DFT results

Task: estimate the r²SCAN result for CsHgGaF6 in P312.
Answer: formation energy -2.53 eV/atom

Task: estimate the r²SCAN result for ordered Ta0.5Nb0.5Pt7 in P-1.
Answer: formation energy -0.43 eV/atom

Task: estimate the r²SCAN result for Cu2SiP2 in I-42d.
Answer: formation energy -0.14 eV/atom

Q: What does r²SCAN+D3(BJ) give for C10H8Cl2AuI2N2 in P-1?
A: The formation energy is -0.07 eV/atom.

Q: What does GGA-PBEsol give for HfFeRhTl in F-43m?
A: The formation energy is -0.21 eV/atom.

Q: What does PET-OMAD-S (machine-learned potential) give for Au2CuIn in Pmmn?
A: The formation energy is -0.11 eV/atom.

Task: estimate the PET-MAD-S 1.6 (machine-learned potential) result for Hf3ZrSe7Te in P3m1 (remark: doubtful: it includes the strain energy of another functional's geometry).
Answer: formation energy -1.48 eV/atom

Task: estimate the SevenNet-0+D3(BJ) (machine-learned potential) result for C8H2Br4O4 in C2/m.
Answer: formation energy -0.44 eV/atom

Task: estimate the MS0 result for Pb2FeNbO6 in Fm-3m (remark: not the ground state; doubtful).
Answer: formation energy -1.80 eV/atom

Task: estimate the r²SCAN result for VRuCoNi in Pmmm (remark: doubtful).
Answer: formation energy -0.18 eV/atom

Task: estimate the SevenNet-0 (machine-learned potential) result for Ag2NiGeSe4 in Pmn21.
Answer: formation energy -0.20 eV/atom

Task: estimate the PET-OMat-S (machine-learned potential) result for Sc3Ag3ReSe8 in R-3m.
Answer: formation energy -0.80 eV/atom

Measurements on VF3 (R-3c) find a formation enthalpy of -1297 kJ/mol (298.15 K).
Task: estimate the r²SCAN+D3(BJ) result for vanadium(III) fluoride in C2/m.
Answer: formation energy -3.15 eV/atom

Q: What does LDA give for Nb3MoRu2 in P4/mmm?
A: The formation energy is -0.19 eV/atom.

Q: What does TM give for ScSiO in R-3m?
A: The formation energy is -2.15 eV/atom.

Q: What does HSE give for AuPbBi in P3m1 (remark: doubtful: it includes the strain energy of another functional's geometry)?
A: The formation energy is -0.01 eV/atom.

Q: What does MACE-MPA-0 (machine-learned potential) give for CrRh in Pm-3m?
A: The formation energy is 0.09 eV/atom.

Experimentally, WOF4 (C2/m) has a formation enthalpy of -1414.5 kJ/mol (298 K).
Task: estimate the BEEF-vdW result for tungsten oxide tetrafluoride in C2/c.
Answer: formation energy -2.63 eV/atom

Q: What does rev-vdW-DF2 give for SrBi2O4 in C2/m?
A: The formation energy is -1.89 eV/atom.

Task: estimate the rVV10 result for C2H10N2OTe3W in P21/c.
Answer: formation energy -0.29 eV/atom

Task: estimate the RPA@r²SCAN result for V2Fe in P-3m1 (remark: doubtful: it includes the strain energy of another functional's geometry).
Answer: formation energy -0.03 eV/atom

Task: estimate the r²SCAN result for La2RhCuGe4 in Amm2 (remark: doubtful: it includes the strain energy of another functional's geometry).
Answer: formation energy -0.82 eV/atom

In the lab, K2UO4 (I4/mmm) shows a formation enthalpy of -1921.3 kJ/mol (298 K).
Q: What does SevenNet-l3i5 (machine-learned potential) give for potassium uranate in Cmmm?
A: The formation energy is -2.63 eV/atom.

Task: estimate the MACE-MPA-0 (machine-learned potential) result for TiRuNi3In3 in Amm2.
Answer: formation energy -0.18 eV/atom